Computed values

crystal	case	functional	remark	result
ligand substitution reaction [Al(H2O)6]³⁺ + CH4N2O → [Al(CH4N2O)(H2O)5]³⁺ + H2O in water	ligand, in any protonation state: urea	ωB97M-V/C-PCM//B3LYP-D4 with no outer waters	the same calculation in ωB97M-V/SMD missed its lab check	log10 K_assoc at T = 25 °C 5.5
aqueous complexation of [Ru(H2O)6]³⁺ with the dianion C3H2O4²⁻ yielding [Ru(C3H2O4)(H2O)4]⁺ plus 2 H2O	ligand, in any protonation state: malonate	ωB97M-V/SMD//B3LYP-D4 with 12 explicit outer waters	this method missed its lab check; the method's mean absolute error on like measurements is 1.8 log units	log10 K_assoc at T = 25 °C 12.9; standard Gibbs energy of reaction (Δ_rG°) at 25 °C -73.4 kJ/mol
C2H3N binding to [Cu(H2O)6]²⁺ in water (giving [Cu(C2H3N)(H2O)5]²⁺ + H2O)	ligand, in any protonation state: acetonitrile	LC-ωPBE-D3(BJ)/SMD//B3LYP-D4 with no outer waters	the same calculation in ωB97M-V/SMD missed its lab check; the method's mean absolute error on like measurements is 8.8 log units	log10 K_assoc at T = 25 °C 1.3
anation of [In(H2O)6]³⁺ by C2H2N3⁻ in aqueous medium to yield [In(C2H3N3)(OH)(H2O)4]²⁺ and H2O	ligand, in any protonation state: 1,2,3-triazole	DLPNO-CCSD(T)/CBS//B3LYP-D4 plus ωB97M-V/SMD solvation with no outer waters	the same calculation in ωB97M-V/SMD missed its lab check; the method's mean absolute error on like measurements is 9.5 log units	log10 K_assoc at T = 25 °C 15.8